{"formula": "amorphous SiO2 with 4.1 OH per nm²", "case": "band of the Si-O stretch of OH bonded to Si (mixed with the motion of the slab's own bonds; the lower in wavenumber of 2 such; 4 modes per cell) at the reacting site before the step O-H* + SiMe3(OEt) → O-SiMe2(OEt)* + CH4, 1.5 nm² cell", "xc": "r²SCAN+rVV10", "remark": "not checked against measurements; one small patch, and a learned potential made the glass", "infrared intensity (per cell, field normal to the surface) [km/mol]": 270}